{"formula": "SrCaO2", "sg": "P-6m2, no. 187", "case": "(11-20) face, 6.8 Å film", "xc": "PBE+D3(BJ)", "remark": "doubtful: it includes the strain energy of another functional's geometry", "surface formation energy [J m⁻²]": 1.3}
{"formula": "B2 NiMn", "sg": "Pm-3m, no. 221", "case": "(110) face, 8.1 Å film", "xc": "PBEsol", "surface formation energy [J m⁻²]": 2.0}
{"formula": "SrSnSe2", "sg": "R-3m, no. 166", "case": "(11-20) face, 6.6 Å film", "xc": "PBE", "surface formation energy [J m⁻²]": 0.6}
{"formula": "FeTi2S4", "sg": "C2/m, no. 12", "case": "(001) face, 5.0 Å film", "xc": "MACE-MPA-0 (machine-learned potential)", "surface formation energy [J m⁻²]": 1.2}
{"formula": "WMo", "sg": "Cmmm, no. 65", "case": "(010) face, 6.7 Å film", "xc": "EAM (force field)", "surface formation energy [J m⁻²]": 2.4}
{"formula": "CaMg2Sb2", "sg": "P-3m1, no. 164", "case": "(0001) face, 15.2 Å film", "xc": "PET-MAD-S 1.6 (machine-learned potential)", "surface formation energy [J m⁻²]": 0.6}
{"formula": "PtNiGe2", "sg": "P21/c, no. 14", "case": "(010) face, 8.9 Å film", "xc": "PBE", "remark": "doubtful: it includes the strain energy of another functional's geometry", "surface formation energy [J m⁻²]": 1.0}
{"formula": "anti-CdI2-type dititanium monoxide", "case": "(11-20) face, 7.4 Å film", "xc": "SevenNet-0 (machine-learned potential)", "surface formation energy [J m⁻²]": 1.6}
{"formula": "Zn2STe", "sg": "R3m", "case": "(11-20) surface, 8.1 Å film", "xc": "PBEsol", "surface formation energy [J m⁻²]": 0.3}
{"formula": "Mg4ZnO5", "sg": "Immm, no. 71", "case": "(001) face, 22.6 Å film", "xc": "rigid-ion Morse (force field)", "surface formation energy [J m⁻²]": 2.0}
{"formula": "CaCuP", "sg": "P63/mmc, no. 194", "case": "(11-20) face, 8.0 Å film", "xc": "LDA", "remark": "doubtful: it includes the strain energy of another functional's geometry", "surface formation energy [J m⁻²]": 1.3}
{"formula": "corundum (aluminum(III) oxide)", "case": "(0001) face, 8.7 Å film", "measured": "Al2O3 (R-3c): mean surface energy 1 J/m² (from equilibrium with liquid nickel, sessile drop)", "xc": "PBE", "surface formation energy [J m⁻²]": 1.6}
{"formula": "ZrTiSi2", "sg": "Pmn21, no. 31", "case": "(010) face, 20.3 Å film", "xc": "r²SCAN", "surface formation energy [J m⁻²]": 2.5}
{"formula": "In2GaAl2As5", "sg": "Cm", "case": "(010) surface, 6.2 Å film", "xc": "PBEsol", "surface formation energy [J m⁻²]": 0.7}
{"formula": "InGaP2", "sg": "P3m1, no. 156", "case": "(11-20) face, 8.0 Å film", "xc": "PET-OMat-S (machine-learned potential)", "surface formation energy [J m⁻²]": 0.5}
{"formula": "Rh2O3", "sg": "R-3c", "case": "(0001) surface, 6.9 Å film", "xc": "PBEsol", "surface formation energy [J m⁻²]": 1.5}
{"formula": "Mg2LaTaO6", "sg": "R-3, no. 148", "case": "(11-20) face, 5.6 Å film", "xc": "PBEsol", "surface formation energy [J m⁻²]": 1.0}
{"formula": "Si3C2Ge", "sg": "Imm2, no. 44", "case": "(100) face, 6.5 Å film", "xc": "LDA", "remark": "doubtful: it includes the strain energy of another functional's geometry", "surface formation energy [J m⁻²]": 1.7}
{"formula": "tungsten monophosphide", "sg": "P63mc, no. 186", "case": "(10-10) face, 7.8 Å film", "xc": "MACE-MPA-0 (machine-learned potential)", "surface formation energy [J m⁻²]": 0.2}
{"formula": "silver(I) perrhenate scheelite", "case": "(001) face, 14.5 Å film", "xc": "PW91", "remark": "doubtful: it includes the strain energy of another functional's geometry", "surface formation energy [J m⁻²]": 0.2}
{"formula": "Li2GaAlO4", "sg": "C2/m", "case": "(010) surface, 4.3 Å film", "xc": "LDA", "remark": "doubtful: it includes the strain energy of another functional's geometry", "surface formation energy [J m⁻²]": 2.3}
{"formula": "Ti4Al2CN", "sg": "P-3m1, no. 164", "case": "(11-20) face, 4.5 Å film", "xc": "PET-OMAD-S (machine-learned potential)", "surface formation energy [J m⁻²]": 2.5}
{"formula": "Mg2ZnO3", "sg": "Immm, no. 71", "case": "(001) face, 18.1 Å film", "xc": "PBE", "surface formation energy [J m⁻²]": 2.0}
{"formula": "hexagonal zinc metatitanate", "case": "(11-20) face, 5.1 Å film", "xc": "PBEsol", "surface formation energy [J m⁻²]": 1.1}
{"formula": "CsCl-type TiRu", "case": "(110) face, 10.9 Å film", "xc": "PET-OMAD-S (machine-learned potential)", "surface formation energy [J m⁻²]": 2.6}
{"formula": "Ga2NP", "sg": "P3m1, no. 156", "case": "(11-20) face, 5.3 Å film", "xc": "PET-OMAD-S (machine-learned potential)", "surface formation energy [J m⁻²]": 0.7}
{"formula": "ZrNiSi2", "sg": "Pmn21", "case": "(100) surface, 7.7 Å film", "xc": "SevenNet-0 (machine-learned potential)", "surface formation energy [J m⁻²]": 1.2}
{"formula": "Th2Al", "sg": "I4/mcm", "case": "(101) surface, 6.7 Å film", "xc": "PET-MAD-S 1.6 (machine-learned potential)", "surface formation energy [J m⁻²]": 1.3}
{"formula": "Ag2O3", "sg": "Fdd2", "case": "(010) surface, 9.6 Å film", "xc": "MACE-MPA-0+D3(BJ) (machine-learned potential)", "surface formation energy [J m⁻²]": 1.1}
{"formula": "antifluorite sodium monosulfide", "case": "(111) face, 3.8 Å film", "xc": "MACE-MPA-0 (machine-learned potential)", "surface formation energy [J m⁻²]": 0.3}
{"formula": "La2ScAlO6", "sg": "R-3, no. 148", "case": "(11-20) face, 8.3 Å film", "xc": "PBE", "remark": "doubtful: it includes the strain energy of another functional's geometry", "surface formation energy [J m⁻²]": 1.2}
{"formula": "In3Al3P3Sb2As", "sg": "P31m, no. 157", "case": "(10-10) face, 6.3 Å film", "xc": "r²SCAN", "surface formation energy [J m⁻²]": 0.5}